Computed values

Task: estimate the r2SCAN+rVV10 and r2SCAN result for chalcopyrite LiAlTe2.
Answer: largest longitudinal piezoelectric stress constant 0.07 C/m2, maximum longitudinal piezoelectric strain coefficient 2.0 pC/N, maximum shear piezoelectric coefficient d 5.8 pC/N, hydrostatic piezoelectric strain coefficient (magnitude) 0.0 pC/N, largest longitudinal piezoelectric voltage constant 30.0 mV m/N and highest thickness coupling coefficient k_t² 0.1 %

Q: What does r2SCAN+rVV10 and r2SCAN give for monoclinic indium sulfide (In2S3) [Cc]?
A: The largest longitudinal piezoelectric stress constant is 0.33 C/m2, the maximum longitudinal piezoelectric strain coefficient is 8.4 pC/N, the maximum shear piezoelectric coefficient d is 17.5 pC/N, the hydrostatic piezoelectric strain coefficient (magnitude) is 1.4 pC/N, the largest longitudinal piezoelectric voltage constant is 105 mV m/N and the highest thickness coupling coefficient k_t² is 2.6 %.

Task: estimate the r2SCAN meta-GGA result for rhombohedral lithium niobium oxide (Li7NbO6) [R3].
Answer: largest longitudinal piezoelectric stress constant 0.65 C/m2, maximum longitudinal piezoelectric strain coefficient 6.9 pC/N, maximum shear piezoelectric coefficient d 13.4 pC/N, hydrostatic piezoelectric strain coefficient (magnitude) 0.4 pC/N, largest longitudinal piezoelectric voltage constant 57.2 mV m/N and highest thickness coupling coefficient k_t² 2.2 %

Q: What does r2SCAN meta-GGA give for tetragonal CdIn2GeN4 [I-42m]?
A: The largest longitudinal piezoelectric stress constant is 0.71 C/m2, the maximum longitudinal piezoelectric strain coefficient is 3.8 pC/N, the maximum shear piezoelectric coefficient d is 6.9 pC/N, the hydrostatic piezoelectric strain coefficient (magnitude) is 0.0 pC/N, the largest longitudinal piezoelectric voltage constant is 31.9 mV m/N and the highest thickness coupling coefficient k_t² is 1.6 %.

Q: What does r2SCAN+U and HSE06 give for triclinic SrLaMnSnO6 [P1]?
A: The largest longitudinal piezoelectric stress constant is 0.46 C/m2, the maximum longitudinal piezoelectric strain coefficient is 2.2 pC/N, the maximum shear piezoelectric coefficient d is 3.2 pC/N, the hydrostatic piezoelectric strain coefficient (magnitude) is 1.1 pC/N, the largest longitudinal piezoelectric voltage constant is 12.8 mV m/N and the highest thickness coupling coefficient k_t² is 0.5 %.

Task: estimate the r2SCAN meta-GGA result for cubic thorium phosphide (Th3P4) [I-43d].
Answer: largest longitudinal piezoelectric stress constant 0.56 C/m2, maximum longitudinal piezoelectric strain coefficient 4.8 pC/N, maximum shear piezoelectric coefficient d 8.3 pC/N, hydrostatic piezoelectric strain coefficient (magnitude) 0.0 pC/N, largest longitudinal piezoelectric voltage constant 15.6 mV m/N and highest thickness coupling coefficient k_t² 0.5 %

Q: What does r2SCAN meta-GGA give for tetragonal GeO2 [I-4m2]?
A: The largest longitudinal piezoelectric stress constant is 0.20 C/m2, the maximum longitudinal piezoelectric strain coefficient is 4.7 pC/N, the maximum shear piezoelectric coefficient d is 9.7 pC/N, the hydrostatic piezoelectric strain coefficient (magnitude) is 0.0 pC/N, the largest longitudinal piezoelectric voltage constant is 111 mV m/N and the highest thickness coupling coefficient k_t² is 1.7 %.

Q: What does r2SCAN+rVV10 and r2SCAN give for C6H5O3PSn [Cc]?
A: The largest longitudinal piezoelectric stress constant is 0.28 C/m2, the maximum longitudinal piezoelectric strain coefficient is 11.5 pC/N, the largest longitudinal piezoelectric voltage constant is 236 mV m/N, the highest thickness coupling coefficient k_t² is 4.9 %, the largest squared electromechanical coupling factor for thickness-shear vibration is 2.7 % and the thin-film piezo coefficient e31f (max.) is 0.13 C/m2.

Task: estimate the r2SCAN meta-GGA result for RbCa(CO3)F [P-62m].
Answer: largest longitudinal piezoelectric stress constant 0.07 C/m2, maximum longitudinal piezoelectric strain coefficient 1.1 pC/N, maximum shear piezoelectric coefficient d 2.2 pC/N, hydrostatic piezoelectric strain coefficient (magnitude) 0.0 pC/N, largest longitudinal piezoelectric voltage constant 15.0 mV m/N and highest thickness coupling coefficient k_t² 0.1 %

Q: What does r2SCAN+rVV10 and r2SCAN give for orthorhombic Sr2SnSeS3 [Ama2]?
A: The largest longitudinal piezoelectric stress constant is 0.47 C/m2, the maximum longitudinal piezoelectric strain coefficient is 18.6 pC/N, the maximum shear piezoelectric coefficient d is 38.0 pC/N, the hydrostatic piezoelectric strain coefficient (magnitude) is 0.7 pC/N, the largest longitudinal piezoelectric voltage constant is 175 mV m/N and the highest thickness coupling coefficient k_t² is 4.2 %.

Q: What does r2SCAN meta-GGA give for Cu6SnWSe8 [F-43m]?
A: The largest longitudinal piezoelectric stress constant is 0.03 C/m2, the maximum longitudinal piezoelectric strain coefficient is 0.6 pC/N, the maximum shear piezoelectric coefficient d is 1.0 pC/N, the hydrostatic piezoelectric strain coefficient (magnitude) is 0.0 pC/N, the largest longitudinal piezoelectric voltage constant is 6.0 mV m/N and the highest thickness coupling coefficient k_t² is 0.0 %.

Q: What does r2SCAN meta-GGA give for orthorhombic lanthanum magnesium tantalum nitride (LaMg2TaN4) [Pmn21]?
A: The largest longitudinal piezoelectric stress constant is 1.09 C/m2, the maximum longitudinal piezoelectric strain coefficient is 13.0 pC/N, the maximum shear piezoelectric coefficient d is 17.5 pC/N, the hydrostatic piezoelectric strain coefficient (magnitude) is 0.8 pC/N, the largest longitudinal piezoelectric voltage constant is 88.2 mV m/N and the highest thickness coupling coefficient k_t² is 5.2 %.

Task: estimate the r2SCAN meta-GGA result for orthorhombic Li2VO2(PO4) [Pna21].
Answer: largest longitudinal piezoelectric stress constant 0.51 C/m2, maximum longitudinal piezoelectric strain coefficient 4.8 pC/N, maximum shear piezoelectric coefficient d 10.6 pC/N, hydrostatic piezoelectric strain coefficient (magnitude) 2.7 pC/N, largest longitudinal piezoelectric voltage constant 61.4 mV m/N and highest thickness coupling coefficient k_t² 2.4 %

Task: estimate the r2SCAN meta-GGA result for Cu3TaSe3S [R3m].
Answer: largest longitudinal piezoelectric stress constant 0.16 C/m2, maximum longitudinal piezoelectric strain coefficient 3.8 pC/N, maximum shear piezoelectric coefficient d 5.8 pC/N, hydrostatic piezoelectric strain coefficient (magnitude) 0.6 pC/N, largest longitudinal piezoelectric voltage constant 63.7 mV m/N and highest thickness coupling coefficient k_t² 0.7 %

Q: What does r2SCAN+U and HSE06 give for orthorhombic barium nickel fluoride (BaNiF4) [Cmc21]?
A: The largest longitudinal piezoelectric stress constant is 0.58 C/m2, the maximum longitudinal piezoelectric strain coefficient is 9.1 pC/N, the maximum shear piezoelectric coefficient d is 27.8 pC/N, the hydrostatic piezoelectric strain coefficient (magnitude) is 5.4 pC/N, the largest longitudinal piezoelectric voltage constant is 105 mV m/N and the highest thickness coupling coefficient k_t² is 4.6 %.

Q: What does r2SCAN+rVV10 and r2SCAN give for rhombohedral magnesium mercury telluride (MgHgTe2) [R3m]?
A: The largest longitudinal piezoelectric stress constant is 0.20 C/m2, the maximum longitudinal piezoelectric strain coefficient is 5.5 pC/N, the maximum shear piezoelectric coefficient d is 8.6 pC/N, the hydrostatic piezoelectric strain coefficient (magnitude) is 0.5 pC/N, the largest longitudinal piezoelectric voltage constant is 53.3 mV m/N and the highest thickness coupling coefficient k_t² is 0.7 %.

Q: What does r2SCAN meta-GGA give for ε-Zn(OH)2?
A: The largest longitudinal piezoelectric stress constant is 0.25 C/m2, the maximum longitudinal piezoelectric strain coefficient is 6.9 pC/N, the maximum shear piezoelectric coefficient d is 16.6 pC/N, the hydrostatic piezoelectric strain coefficient (magnitude) is 0.0 pC/N, the largest longitudinal piezoelectric voltage constant is 146 mV m/N and the highest thickness coupling coefficient k_t² is 1.9 %.

Task: estimate the r2SCAN meta-GGA result for CuAu-ordered Ga2AsP [P-4m2].
Answer: largest longitudinal piezoelectric stress constant 0.23 C/m2, maximum longitudinal piezoelectric strain coefficient 1.7 pC/N, maximum shear piezoelectric coefficient d 3.0 pC/N, hydrostatic piezoelectric strain coefficient (magnitude) 0.0 pC/N, largest longitudinal piezoelectric voltage constant 15.5 mV m/N and highest thickness coupling coefficient k_t² 0.3 %

Q: What does r2SCAN+rVV10 and r2SCAN give for monoclinic yttrium aluminum selenide (YAlSe3) [Pm]?
A: The largest longitudinal piezoelectric stress constant is 0.27 C/m2, the maximum longitudinal piezoelectric strain coefficient is 11.4 pC/N, the maximum shear piezoelectric coefficient d is 19.7 pC/N, the hydrostatic piezoelectric strain coefficient (magnitude) is 5.7 pC/N, the largest longitudinal piezoelectric voltage constant is 92.0 mV m/N and the highest thickness coupling coefficient k_t² is 1.5 %.

Q: What does r2SCAN+U and HSE06 give for triclinic CuCoP2O7 [P1]?
A: The largest longitudinal piezoelectric stress constant is 1.10 C/m2, the highest thickness coupling coefficient k_t² is 6.3 % and the thin-film piezo coefficient e31f (max.) is 2.71 C/m2.

Q: What does r2SCAN meta-GGA give for tetragonal Nb2RuPdSn2 intermetallic [I-42d]?
A: The largest longitudinal piezoelectric stress constant is 1.12 C/m2, the maximum longitudinal piezoelectric strain coefficient is 8.2 pC/N, the maximum shear piezoelectric coefficient d is 15.5 pC/N, the hydrostatic piezoelectric strain coefficient (magnitude) is 0.0 pC/N, the largest longitudinal piezoelectric voltage constant is 25.3 mV m/N and the highest thickness coupling coefficient k_t² is 1.6 %.

Task: estimate the r2SCAN+U and HSE06 result for orthorhombic CsFe(HPO4)F2 [C2221].
Answer: largest longitudinal piezoelectric stress constant 0.01 C/m2, maximum longitudinal piezoelectric strain coefficient 0.1 pC/N, hydrostatic piezoelectric strain coefficient (magnitude) 0.0 pC/N, largest longitudinal piezoelectric voltage constant 0.8 mV m/N, highest thickness coupling coefficient k_t² 0.0 % and largest squared electromechanical coupling factor for thickness-shear vibration 0.1 %

Task: estimate the r2SCAN meta-GGA result for 33R-SiC [R3m].
Answer: largest longitudinal piezoelectric stress constant 0.06 C/m2, maximum longitudinal piezoelectric strain coefficient 0.1 pC/N, maximum shear piezoelectric coefficient d 0.1 pC/N, hydrostatic piezoelectric strain coefficient (magnitude) 0.0 pC/N, largest longitudinal piezoelectric voltage constant 1.1 mV m/N and highest thickness coupling coefficient k_t² 0.0 %

Q: What does r2SCAN+rVV10 and r2SCAN give for AlSiAsS [P3m1]?
A: The largest longitudinal piezoelectric stress constant is 0.10 C/m2, the maximum longitudinal piezoelectric strain coefficient is 4.0 pC/N, the maximum shear piezoelectric coefficient d is 6.2 pC/N, the hydrostatic piezoelectric strain coefficient (magnitude) is 3.3 pC/N, the largest longitudinal piezoelectric voltage constant is 81.6 mV m/N and the highest thickness coupling coefficient k_t² is 0.8 %.